Task: estimate the optB88-vdW result for a (101) film of intermetallic W2Cr (about 12 Å thick ({310} on the underlying cubic axes)).
Answer: density of states within about 0.2 eV of the Fermi level 0.769 states/eV per atom

Q: What does PET-OMat-S (machine-learned potential) give for the (110) surface plane of tetragonal strontium lanthanum selenide (SrLa4Se5) in I4/mmm (6.0 Å film)?
A: The surface energy is 0.42 J/m².

Q: What does LDA give for In substituting for Pb in PbHg3Te4 in P-43m (1 in 4)?
A: The calculated gap between filled and empty levels is 0.000 eV.

Task: estimate the PBEsol result for a zirconium substitutional on niobium (site 6 of 6) in orthorhombic intermetallic Nb14PtSn in Cmmm (7.14% Zr).
Answer: density of states within about 0.4 eV of the Fermi level 1.033 states/eV per atom

Task: estimate the HSE06 result for orthorhombic ordered RuCl2.5I0.5 in Amm2 (remark: doubtful: a missing or small moment may come from starting with too little spin, or none).
Answer: density of states within about 0.4 eV of the Fermi level 0.413 states/eV per atom

Q: What does HSE06 give for trigonal intermetallic Pt7Pd2 (0001) in P-31m (13.5 Å film) (remark: doubtful: it includes the strain energy of another functional's geometry)?
A: The surface energy is 1.54 J/m².

Task: estimate the MACE-MPA-0 (machine-learned potential) result for hexagonal intermetallic HfFe6Sn6 (10-11) in P6/mmm (12.2 Å film) (remark: not the ground state).
Answer: surface energy 0.99 J/m²

Q: What does r2SCAN give for a barium substitutional on cesium in monoclinic cesium diuranate (Cs2U2O7) in C2/m (16.7% Ba)?
A: The calculated widest gap near the Fermi level is 1.751 eV and the calculated gap between filled and empty levels is 0.125 eV.

Q: What does r2SCAN give for the (010) surface of La2AgF8 in C2/m (11.3 Å film)?
A: The surface energy is 0.46 J/m².

Task: estimate the vdW-DF3-opt2 result for trigonal intermetallic Y3AuZn2 (10-10) in P-3m1 (13.0 Å film).
Answer: density of states within about 0.2 eV of the Fermi level 0.974 states/eV per atom

Task: estimate the PBEsol result for trigonal cesium lead fluoride (Cs2PbF6) in P-3m1 (remark: without LO-TO splitting).
Answer: highest zone-center phonon frequency 483 cm⁻¹

Q: What does r2SCAN+rVV10 give for the (100) surface plane of tetragonal cobalt tungsten silicide (Co2WSi2) in I4/mmm (3.5 Å film)?
A: The surface energy is 2.53 J/m².